Simulation summary

- Sr-Ca-Ni compound SrCaNi in P21/m, no. 11: r2SCAN+rVV10 net spin moment 0.00 μB per atom